orthorhombic NbReB₂ (space group No. 38) by r2SCAN → E_form -0.5 eV per atom
orthorhombic AlYC (space group No. 63) by HSE06 → volume 16 Å³/atom